Calculated properties

amorphous In-Ga-Zn oxide (In:Ga:Zn = 1:3:6), H atom (neighbours Ga at 1.64 Å (which has 3 O), Zn at 2.00 Å (3 O); nearest O at 2.72 and 2.80 Å) at an O vacancy holding one H (charge -1; as H on metal; the missing O was bonded to 1 Ga and 2 Zn; nearest metals Ga at 1.8 Å, Zn at 1.9 Å, Zn at 2.5 Å, Ga at 2.9 Å and Zn at 3.4 Å)
functional: r2SCAN meta-GGA
remark: such values missed their lab check, which had only other elements; a learned potential made the glass; it may ionize in a larger cell; metals trap two of the electrons, and in HSE06 such forms are almost never as stable as charge +1
quadrupole coupling C_Q of ²H: 0.067 MHz
field-gradient asymmetry η: 0.10

otherwise clean GaSb(110) surface, reaction AsH2* + H* → AsH* + H2(g) (elimination from an adsorbed fragment; the group's H leaves with the other site's H) at two bonded surface atoms (Ga-AsH2 and Sb-H), surface supercell of 1.58 nm²
functional: RPBE//r2SCAN+rVV10
remark: not checked against measurements; the path's product lies well above the lowest
reverse barrier (from the adsorbed products): 1.07 eV

bare (-111) surface of monoclinic HfO₂, Cl atom (bonded to Al) of intact adsorbed AlCl3, coverage 0.76 × 10¹⁴ cm⁻²
functional: r2SCAN on r2SCAN+rVV10 geometries
Bader charge of Cl (ground state): -0.81 e
Bader charge of Cl (with the core hole, counting its charge): 0.04 e
adsorbate's gain of Bader electrons with the core hole (which overstates the charge transfer): 0.11

amorphous SiO₂ with an areal OH density of 4.1 groups/nm², reaction O-H* + O-Mn(C5H5)* → (O)2Mn* + CpH (later ligand exchange; following O-H* + MnCp2 → O-Mn(C5H5)* + CpH; the grafted Mn is bonded to one O and one OH of the surface), surface supercell of 1.45 nm²
functional: transition-state theory on rev-vdW-DF2//r2SCAN+rVV10
remark: r2SCAN+rVV10 missed its lab check on barriers; one patch of a glass that a learned potential made; the products lie above the transition state
log10 of the rate constant of crossing the barrier in s⁻¹ (100 °C): 7.1
log10 of the rate constant of crossing the barrier in s⁻¹ (200 °C): 8.3
log10 of the rate constant of crossing the barrier in s⁻¹ (300 °C): 9.0
log10 of the rate constant of crossing the barrier in s⁻¹ (400 °C): 9.6

AlMo₃ in Pm-3n, B in an interstitial position, lowest-energy site, B coordinated by 5 Mo and 2 Al, B from B₂H₆ with H₂ as by-product
functional: PBEsol on rescaled r2SCAN geometries
remark: not checked against measurements
solution energy (without zero-point energy): 2.54 eV
solution energy (with zero-point energy from r2SCAN): 2.22 eV

reaction Ru(Me-amd)2(CO)2* → Ru(Me-amd)(CO)2* + Me-amd* on Al-terminated RuAl(100) precovered with 1.9 Me-amd per nm², 1.61 nm² cell, Me-amd: N,N'-dimethylacetamidinate
functional: harmonic transition-state theory on RPBE//rev-vdW-DF2
remark: DFT didn't follow the whole path; may be too fast, as any rise to the separated fragments isn't counted; the reactant is unbound in this method, so this means little
log10 of the forward rate constant in s⁻¹ (200 °C): 9.0
log10 of the forward rate constant in s⁻¹ (300 °C): 9.7
log10 of the forward rate constant in s⁻¹ (400 °C): 10.1

NH₂/NH-terminated β-Si₃N₄(0001) (6.0 and 6.0 nm⁻², respectively), reaction N-H* + N-Ti(OiPr)3* → (N)2Ti(OiPr)2* + iPrOH (later ligand exchange; following N-H* + Ti(OiPr)4 → N-Ti(OiPr)3* + iPrOH; the grafted Ti is bonded to one NH of the surface), simulation cell of area 1.50 nm²
functional: rev-vdW-DF2//r2SCAN+rVV10
remark: not checked against measurements; may be largely strain
reaction energy (to the separated products): 1.46 eV
reaction energy (to the adsorbed products, before desorption): 0.87 eV
desorption energy of the gaseous product: 0.59 eV

wurtzite Al₀.₇₅Sc₀.₂₅N with 4.17% Mg and 4.17% Si on the cation sublattice, σ = 0, Al₃₂Sc₁₂Si₂Mg₂N₄₈ SQS (one configuration), lowest path found for P reversal of 48 f.u., no constraint on the path
functional: HSE06 on r2SCAN+rVV10 geometries
calculated band gap (at the transition state): 3.99 eV

amorphous In-Ga-Zn oxide (In:Ga:Zn = 2:1:3), nearest metal to an H on metal at an O vacancy holding one H (charge +1)
functional: LAK ΔSCF on r2SCAN geometries
remark: not checked against measurements; a learned potential made the glass; some sites include a lasting rearrangement of the glass
scatter (1σ) of the core-level In 3d binding-energy shift (over 7 sites where that is In): 0.26 eV
scatter (1σ) of the core-level Zn 2p binding-energy shift (over 10 sites where that is Zn): 0.26 eV

clean Cu(111) surface, C atom (bonded to 2 H, N and C; one of 4 alike) of intact adsorbed SiH2(NEt2)2, coverage 0.67 × 10¹⁴ cm⁻²
functional: PBEsol ΔSCF on r2SCAN+rVV10 geometries
remark: not checked against measurements
core-level C 1s binding-energy shift (relative to C bonded to 2 H, N and C in gaseous SiH2(NEt2)2, after adding the adsorbate-free surface's work function): -0.41 eV

gas-phase ligand exchange Ti(CH3)2Cp2 + SiH3N(CH3)2 → Ti(N(CH3)2)(CH3)Cp2 + SiH3CH3
functional: transition-state theory with Eckart tunneling on ωB97M-V//ωB97X-D3(BJ)
remark: not checked against measurements
log10 of the reaction probability per collision (100 °C, high-pressure limit): -31.9
log10 of the reaction probability per collision (200 °C, high-pressure limit): -27.0
log10 of the reaction probability per collision (300 °C, high-pressure limit): -23.8
log10 of the reaction probability per collision (400 °C, high-pressure limit): -21.6

interstitial O atom in the vicinity of the a-HfO₂/a-InGaZnO₄ interface, defect 5.9 Å deep in amorphous InGaZnO₄ from interface 2, attached to 1 In, 1 O and 1 Zn when its charge is 0, to 1 Ga, 1 In and 1 Zn when it is -2
functional: r2SCAN meta-GGA
remark: one site in one model; shallow levels aren't counted; its depth differs with its charge
stable charge with the Fermi level at the VBM of amorphous InGaZnO4: 0.00 e
stable charge with the Fermi level at the CBM of amorphous InGaZnO4: -2 e

reaction Ru(cymene)(chd)* → Ru(cyclo[C(CH(CH3)2)CHCHC(CH2)CHCH])(chd)* + H* on Ru(0001), chd: 1,3-cyclohexadiene, cymene: p-cymene
functional: harmonic transition-state theory on r2SCAN+rVV10//rev-vdW-DF2
remark: the same calculation in rev-vdW-DF2 missed its lab check on barriers; an adsorbate's ring lies on the surface, and has nearly left its metal
log10 of the backward rate constant in s⁻¹ (300 °C, per site at unit coverages): -17.5

cubic O₃Sc₂ in Ia-3, Co in an interstitial position, in the lowest-lying minimum on its diffusion path
functional: r2SCAN meta-GGA
remark: the supercell may bias an open shell's anisotropy; not checked against measurements
lowest principal value of the elastic dipole (positive if it expands the crystal) (charge +1, Fermi level at the valence band top): 6.4 eV
middle principal value of the elastic dipole (positive if it expands the crystal) (charge +1, Fermi level at the valence band top): 6.4 eV
highest principal value of the elastic dipole (positive if it expands the crystal) (charge +1, Fermi level at the valence band top): 7.9 eV

ZnTe in F-43m, Sb on Zn's site, net spin 0 μB at charge +1 and 1 μB at charge 0
functional: DD-r2SCAN + one-dimensional multiphonon theory with HSE06 coupling
remark: one vibration describes it poorly; from an extrapolated curve; such values missed their lab check badly, and real capture can be far faster
direct multiphonon capture cross-section at 300 K (electron capture at charge +1): 5.7e-14 cm²

H interstitial defect in the vicinity of the orthorhombic Hf₀.₅Zr₀.₅O₂(100)/a-Al₂O₃ interface, 0.9 Å into the orthorhombic Hf0.5Zr0.5O2 from interface 2, bonded to 1 O at charge +1, bonded to 1 Al + 1 Hf + 1 Zr at charge -1
functional: TASK
remark: one site in one model; the H stays a proton, with its electrons on the stack's own atoms; the same calculation in HSE06 missed its lab check
effective correlation energy U (charge 0): -3.70 eV

HfZrO4 in Pc, Cr on Hf's site, polar orthorhombic phase, Hf and Zr in alternate (001) planes, charge +1, spin 1/2, about C1 symmetry, nucleus: Zr with 7 O at 2.03 to 2.30 Å, 3.33 Å from the atom with the most spin
functional: DD-PBE0 on HSE06 geometries
remark: may be spin-contaminated
net spin on the atom (in its Voronoi cell): 0.005 electrons

O vacancy with 2 La occupying the place of 2 neighboring Hf in the interfacial region of amorphous HfO₂ on amorphous SiO₂, z = 2.7 Å into amorphous HfO₂, with z = 0 at interface 1
functional: r2SCAN meta-GGA
remark: one site in one model; includes a wider rearrangement of the stack; a lower structure may be missing; not checked against measurements
passivation reaction energy (negative if exothermic) exchanging atoms with double hcp La and hcp Hf (Fermi level at mid-gap of amorphous HfO2): -0.96 eV

rock salt AlN with Be on 25% of the cation sites and Zr on 25% of the cation sites, stress-free, one quasi-random Al24Be12Zr12N48 cell
functional: r2SCAN+rVV10
remark: not checked against measurements
lattice constant a: 4.240 Å

AlN, O-B pair (O_N–B_Al), charge 0, spin 1/2, about Cs symmetry, nucleus: Al with 4 N at 1.89 to 1.92 Å, 3.11 Å from the atom with the most spin, mean of 2 alike
functional: HSE06 hybrid DFT
quadrupole coupling eQVzz/h of ²⁷Al: 1.86 MHz
field-gradient asymmetry η: 0.47
net spin on the atom (in its Voronoi cell): 0.013 electrons
net s spin on the atom (in its PAW sphere): 0.003 electrons
net p spin on the atom (in its PAW sphere): 0.003 electrons
net d spin on the atom (in its PAW sphere): 0.002 electrons

N diffusion into the Si-terminated NiSi₂(111) surface, N overlayer of areal density 5.9 nm⁻² (3 atoms per cell), most weakly held atom penetrating from its optimal site on the surface to its optimal site no more than 2.58 Å beneath it, remainder left adsorbed
functional: rev-vdW-DF2
remark: not checked against measurements; the layer reconstructs the surface, and other reconstructions may be lower; a whole plane shifted sideways, so it may depend on the slab's size; the saddle leads to a state with a displaced host atom
overall barrier (without zero-point energy): 1.41 eV
zero-point correction to the barrier: -0.03 eV
rate prefactor (300 °C): 7.7e+12 s⁻¹

oxygen vacancy close to the interface between amorphous SiO₂ and (-201) β-Ga₂O₃, 5.1 Å into the amorphous SiO2 from interface 1, total charge 0, reaction: Si-Si + a free H atom → Si• + H-Si, or a bridge of H
functional: LC-ωPBE
remark: one path at one site in one model; not checked against measurements
energy of the initial state relative to the neutral site alone and a free H atom: 0.19 eV
energy of the transition state relative to the neutral site alone and a free H atom: 0.26 eV
energy of the final state relative to the neutral site alone and a free H atom: -1.09 eV

4H-CSi in P6₃mc, Be substitutional on Si, 4H polytype, charge 0, spin 1, on the hexagonal site of Si, about Cs symmetry, nucleus: C with 4 Si at 1.88 to 1.90 Å, 3.01 Å from the atom with the most spin, mean of 2 alike
functional: PBEsol on HSE06 geometries
isotropic ¹³C hyperfine coupling a: 3.34 MHz
axial ¹³C hyperfine coupling b (A∥ = a + 2b): 2.26 MHz
net spin on the atom (in its Voronoi cell): 0.048 electrons

NbN in P-6m2, C trapped at a vacancy of N, C next to 6 Nb and 2 N, including the vacancy's formation, C taken from diamond, removed N referred to the pure element
functional: PBEsol on rescaled r2SCAN geometries
remark: not checked against measurements
solution energy (without zero-point energy): 1.83 eV